TiN (100), bare, reaction Mo(cht)(CO)3 → C10H7MoO3* + H* (by C-H scission, on the surface's metal atoms; Mo(cht)(CO)3 = tricarbonyl(cycloheptatriene)molybdenum) at a full inhibitor layer of acetic acid (bound by AcOH → C2H3O2* + ½ H2; 5.6 per nm²), less one molecule per cell,, 10 Pa gas pressure, 1.78 nm² cell
functional: transition-state theory on r2SCAN+rVV10
remark: not checked against measurements; with estimated vibrations
Arrhenius activation energy of the reaction from the adsorbed state (250 °C): 2.32 eV
log10 of the prefactor of the reaction from the adsorbed state in s⁻¹ (250 °C): 13.1
log10 of the rate constant of the reaction from the adsorbed state in s⁻¹ (250 °C): -9.2
log10 of the reverse rate constant in s⁻¹ (250 °C): 11.5
log10 of the reaction probability per collision (250 °C): -18.1

amorphous HfO₂ surface bearing 6.7 OH groups per nm², reaction [C3H7O]* + HfCp(NMe2)3 → NMe2* + [C3H7O]Hf(C5H5)(NMe2)2 (HfCp(NMe2)3 = (cyclopentadienyl)tris(dimethylamido)hafnium) at a full inhibitor layer of isopropanol (bound by iPrOH + OH* → C3H7O* + H2O; 5.0 per nm²), less one molecule per cell,, 10 Pa gas pressure, 1.19 nm² cell
functional: transition-state theory on rev-vdW-DF2//r2SCAN+rVV10
remark: not checked against measurements; from a constrained structure, not a true saddle; one patch of a glass that a learned potential made; with estimated vibrations
Arrhenius activation energy of the reaction from the adsorbed state (250 °C): 4.37 eV
log10 of the rate constant of the reaction from the adsorbed state in s⁻¹ (250 °C): -34.0
log10 of the reaction probability per collision (250 °C): -48.1

a-Si₃N₄ with 4.3 F/nm² and 4.3 NH/nm², reaction SiMe3(NMe2) → SiMe3* + NMe2* (opening one of the surface's Si-N bonds; SiMe3(NMe2) = (dimethylamino)trimethylsilane), 10 Pa gas pressure, 1.16 nm² cell
functional: transition-state theory on HSE06-D3(BJ)//r2SCAN+rVV10
remark: r2SCAN+rVV10 missed its lab check on sticking probabilities; its edge-sharing tetrahedra may be unusually reactive; one patch of a glass that a learned potential made; the saddle covers only part of the step; the slab has a lower form; with estimated vibrations
Arrhenius activation energy of the reaction from the adsorbed state (250 °C): 1.03 eV
log10 of the rate constant of the reaction from the adsorbed state in s⁻¹ (250 °C): 0.7
log10 of the reverse rate constant in s⁻¹ (250 °C): 3.2
log10 of the forward rate per site in s⁻¹, ignoring the reverse reaction (250 °C): -6.0

clean Cu(111), reaction [CH3S]* + Hf(NMe2)4 → NMe2* + [CH3S]Hf(NMe2)3 (Hf(NMe2)4 = tetrakis(dimethylamido)hafnium) at a full inhibitor layer of methanethiol (bound by MeSH → CH3S* + ½ H2; 6.1 per nm²), less one molecule per cell,, 10 Pa gas pressure, 1.48 nm² cell
functional: transition-state theory on rev-vdW-DF2//r2SCAN+rVV10
remark: not checked against measurements; with estimated vibrations
Arrhenius activation energy of the reaction from the adsorbed state (250 °C): 0.66 eV
log10 of the rate constant of the reaction from the adsorbed state in s⁻¹ (250 °C): 6.7
log10 of the reverse rate constant in s⁻¹ (250 °C): 9.9
Arrhenius activation energy of desorption of the gaseous product (250 °C): 0.93 eV
log10 of the rate constant of desorption of the gaseous product in s⁻¹ (250 °C): 12.1
log10 of the reaction probability per collision (250 °C): -13.5

clean C54-TiSi₂(001), reaction [C4H9O3P]H* + HfCl4 → [C4H9O3P]HfCl3* + HCl at a full inhibitor layer of butylphosphonic acid (bound by BuPO3H2 → PC4H10O3* + H*; 3.8 per nm²), 10 Pa gas pressure, 1.57 nm² cell
functional: transition-state theory on r2SCAN+rVV10
remark: not checked against measurements; the slab has a lower form; with estimated vibrations
Arrhenius activation energy of the reaction from the adsorbed state (250 °C): 0.60 eV
log10 of the prefactor of the reaction from the adsorbed state in s⁻¹ (250 °C): 13.1
log10 of the rate constant of the reaction from the adsorbed state in s⁻¹ (250 °C): 7.3
log10 of the reaction probability per collision (250 °C): 0.0

amorphous SiO2 with 4.1 OH per nm², reaction O-H* + MoO2Cl2 → O-MoO2Cl* + HCl at a full inhibitor layer of trimethoxy(propyl)silane (bound by Si(nPr)(OMe)3 + H* → SiC5H13O2* + CH4O; 2.8 per nm²), 1.45 nm² cell, gas at 10 Pa
functional: transition-state theory on optB88-vdW//r2SCAN+rVV10
remark: not checked against measurements; one patch of a glass that a learned potential made; the slab has a lower form; with estimated vibrations
Arrhenius activation energy of the reaction from the adsorbed state (400 °C): 1.34 eV
log10 of the rate constant of the reaction from the adsorbed state in s⁻¹ (400 °C): 1.4
log10 of the reverse rate constant in s⁻¹ (400 °C): 12.5
log10 of the reaction probability per collision (400 °C): -12.4

Si(100)-(2×1) with H-Si-Si-H surface dimers (one H per dimer atom), reaction Si-H* + TiI4 → Si-I* + TiHI3, 10 Pa gas pressure, 1.18 nm² cell
functional: transition-state theory on optB88-vdW//r2SCAN+rVV10
remark: r2SCAN+rVV10 missed its lab check on sticking probabilities
Arrhenius activation energy of the reaction from the adsorbed state (250 °C): 1.04 eV
log10 of the rate constant of the reaction from the adsorbed state in s⁻¹ (250 °C): 2.2
log10 of the reverse rate constant in s⁻¹ (250 °C): 9.4
log10 of the reaction probability per collision (250 °C): -10.2

amorphous Al₂O₃ surface bearing 7.2 OH groups per nm², reaction [C2H5O]* + MoOCl4 → Cl* + [C2H5O]MoOCl3 at a full inhibitor layer of ethanol (bound by EtOH + OH* → C2H5O* + H2O; 5.4 per nm²), 10 Pa gas pressure, 1.11 nm² cell
functional: transition-state theory on HSE06-D3(BJ)//r2SCAN+rVV10
remark: not checked against measurements; from a constrained structure, not a true saddle; one patch of a glass that a learned potential made; the slab has a lower form; with estimated vibrations
Arrhenius activation energy of the reaction from the adsorbed state (400 °C): 0.32 eV
log10 of the rate constant of the reaction from the adsorbed state in s⁻¹ (400 °C): 10.5
log10 of the reverse rate constant in s⁻¹ (400 °C): 7.3
log10 of the reaction probability per collision (400 °C): -3.3

clean W(110), reaction [C4H10O3P]H* + HfI4 → [C4H10O3P]HfI3* + HI at a full inhibitor layer of butylphosphonic acid (bound by BuPO3H2 → PC4H10O3* + ½ H2; 5.4 per nm²), 10 Pa gas pressure, 1.48 nm² cell
functional: transition-state theory on r2SCAN+rVV10
remark: not checked against measurements; from a constrained structure, not a true saddle; with estimated vibrations
Arrhenius activation energy of the reaction from the adsorbed state (250 °C): 4.33 eV
log10 of the prefactor of the reaction from the adsorbed state in s⁻¹ (250 °C): 12.1
log10 of the rate constant of the reaction from the adsorbed state in s⁻¹ (250 °C): -29.6
log10 of the reaction probability per collision (250 °C): -42.5

clean Mo(110), reaction Ru(C6H6)(chd) → Ru(C6H6)* + chd* (Ru(C6H6)(chd) = (benzene)(1,3-cyclohexadiene)ruthenium), 10 Pa gas pressure, 1.12 nm² cell
functional: transition-state theory on rev-vdW-DF2//r2SCAN+rVV10
remark: this method missed its lab check on sticking probabilities; crowded by its periodic images; from a constrained structure, not a true saddle; the adsorbed molecule has a nearly broken bond; with estimated vibrations
Arrhenius activation energy of the reaction from the adsorbed state (250 °C): 0.87 eV
log10 of the rate constant of the reaction from the adsorbed state in s⁻¹ (250 °C): 4.6
log10 of the forward rate per site in s⁻¹, ignoring the reverse reaction (250 °C): 4.0

amorphous TiO2 with 4.1 OH per nm², reaction [C4H10O3P]* + Ru(tmm)(CO)3 → [C4H10O3P]Ru(tmm)(CO)2* + CO (Ru(tmm)(CO)3 = tricarbonyl(trimethylenemethane)ruthenium) at a full inhibitor layer of butylphosphonic acid (bound by BuPO3H2 + OH* → PC4H10O3* + H2O; 3.4 per nm²), less one molecule per cell,, 1.46 nm² cell, gas at 10 Pa
functional: transition-state theory on rev-vdW-DF2//r2SCAN+rVV10
remark: not checked against measurements; a lower path may exist; a spectator ligand has slipped on or left its metal; from a constrained structure, not a true saddle; one patch of a glass that a learned potential made; the constraint may raise the top; the reference layer relaxed to a lower form; the true top may be higher; with estimated vibrations
Arrhenius activation energy of the reaction from the adsorbed state (250 °C): 1.90 eV
log10 of the rate constant of the reaction from the adsorbed state in s⁻¹ (250 °C): -5.6
log10 of the reaction probability per collision (250 °C): -19.7

native oxide of tungsten, modeled as amorphous WO₃ with 4.1 OH per nm², reaction Ru(tmm)(CO)3 → Ru(tmm)(CO)2* + CO (Ru(tmm)(CO)3 = tricarbonyl(trimethylenemethane)ruthenium) at a full inhibitor layer of (dimethylamino)trimethylsilane (bound by SiMe3(NMe2) + H* → SiC3H9* + C2H7N; 2.7 per nm²), less one molecule per cell,, 10 Pa gas pressure, 1.46 nm² cell
functional: transition-state theory on r2SCAN+rVV10
remark: not checked against measurements; an unconfirmed saddle; one patch of a glass that a learned potential made; with estimated vibrations
Arrhenius activation energy of the reaction from the adsorbed state (250 °C): 1.70 eV
log10 of the prefactor of the reaction from the adsorbed state in s⁻¹ (250 °C): 13.9
log10 of the rate constant of the reaction from the adsorbed state in s⁻¹ (250 °C): -2.5
log10 of the reverse rate constant in s⁻¹ (250 °C): 9.9
log10 of the reaction probability per collision (250 °C): -14.0

clean Ru(0001), reaction Hf(OtBu)4 → C16H35HfO4* + H* (by C-H scission; Hf(OtBu)4 = tetrakis(tert-butoxo)hafnium) at a full inhibitor layer of pyridine (bound by pyridine → pyridine*; 2.5 per nm²), less one molecule per cell,, 10 Pa gas pressure, 1.57 nm² cell
functional: transition-state theory on r2SCAN+rVV10
remark: not checked against measurements; with estimated vibrations
Arrhenius activation energy of the reaction from the adsorbed state (250 °C): 0.57 eV
log10 of the prefactor of the reaction from the adsorbed state in s⁻¹ (250 °C): 12.7
log10 of the rate constant of the reaction from the adsorbed state in s⁻¹ (250 °C): 7.2
log10 of the reverse rate constant in s⁻¹ (250 °C): 3.7
log10 of the reaction probability per collision (250 °C): -3.0

H-terminated 4H-SiC(0001) (one H per surface Si atom), reaction Si-H* + MoOCl4 → Si-(MoOCl4·H)*, 10 Pa gas pressure, 0.98 nm² cell
functional: transition-state theory on rev-vdW-DF2//r2SCAN+rVV10
remark: this method missed its lab check on sticking probabilities; an electron probably moves on adsorption; on the hexagonally stacked one of this polytype's two terraces
Arrhenius activation energy of the reaction from the adsorbed state (250 °C): 1.50 eV
log10 of the rate constant of the reaction from the adsorbed state in s⁻¹ (250 °C): -2.9
log10 of the forward rate per site in s⁻¹, ignoring the reverse reaction (250 °C): -12.5

Cu2O(100) with 5.6 bridging OH per nm² (a model of copper's native oxide), reaction Ru(tmm)(CO)3 → Ru(tmm)(CO)2* + CO (Ru(tmm)(CO)3 = tricarbonyl(trimethylenemethane)ruthenium) at a full inhibitor layer of ethanol (bound by EtOH + OH* → C2H5O* + H2O; 5.6 per nm²), less one molecule per cell,, 1.43 nm² cell, gas at 10 Pa
functional: transition-state theory on r2SCAN+rVV10
remark: not checked against measurements; with estimated vibrations
Arrhenius activation energy of the reaction from the adsorbed state (250 °C): 2.27 eV
log10 of the prefactor of the reaction from the adsorbed state in s⁻¹ (250 °C): 12.4
log10 of the rate constant of the reaction from the adsorbed state in s⁻¹ (250 °C): -9.5
log10 of the reverse rate constant in s⁻¹ (250 °C): 1.0
Arrhenius activation energy of desorption of the gaseous product (250 °C): 1.33 eV
log10 of the prefactor of desorption of the gaseous product in s⁻¹ (250 °C): 15.8

amorphous Ta₂O₅ surface bearing 4.7 OH groups per nm², reaction [C2H5O]* + HfCl4 → Cl* + [C2H5O]HfCl3 at a full inhibitor layer of ethanol (bound by EtOH + OH* → C2H5O* + H2O; 4.7 per nm²), 10 Pa gas pressure, 1.27 nm² cell
functional: transition-state theory on HSE06-D3(BJ)//r2SCAN+rVV10
remark: not checked against measurements; from a constrained structure, not a true saddle; one patch of a glass that a learned potential made; the products lie above the transition state; the slab has a lower form; the top may be a constrained point on the way into the layer; with estimated vibrations
Arrhenius activation energy of the reaction from the adsorbed state (250 °C): 0.17 eV
log10 of the rate constant of the reaction from the adsorbed state in s⁻¹ (250 °C): 10.4
log10 of the reaction probability per collision (250 °C): -1.7

hydroxylated (-111) surface of monoclinic ZrO₂, with 4.5 bridging OH groups per nm², reaction [C4H10O3P]H* + HfCl4 → [C4H10O3P]HfCl3* + HCl at a full inhibitor layer of butylphosphonic acid (bound by BuPO3H2 + OH* → PC4H10O3* + H2O; 4.5 per nm²), less one molecule per cell,, 10 Pa gas pressure, 1.33 nm² cell
functional: transition-state theory on ωB97M-V//r2SCAN+rVV10
remark: not checked against measurements; an unconfirmed saddle; the reference layer relaxed to a lower form; with estimated vibrations
Arrhenius activation energy of the reaction from the adsorbed state (250 °C): 0.55 eV
log10 of the rate constant of the reaction from the adsorbed state in s⁻¹ (250 °C): 6.9
log10 of the reaction probability per collision (250 °C): -5.7